{"formula": "an O vacancy with added 2 H near the interface of GeO2 on Ge(001)", "case": "0.4 Å into the amorphous GeO2 from interface 1", "xc": "HISS", "remark": "one site in one model; a metastable level in HSE06; the same calculation in HSE06 missed its lab check", "(+2/+1) charge transition level above the Ge VBM [eV]": 0.72}